Mo substituting for Al at the Σ5 (310)[001] symmetric tilt grain boundary in RhAl with the CsCl structure, solute on the Al site 1.3 Å away from the interface plane, boundary area of 0.84 nm² per solute atom by DFT (r2SCAN) (remark: not checked against measurements) -> impurity segregation energy with respect to a substitutional lattice site in bulk RhAl (negative if bound) -0.60 eV